NiCu2 (P-3m1, No. 164), (10-11) slab, 10.2 Å thick film / DFT-r2SCAN / γ_surf: 1.8 J m-2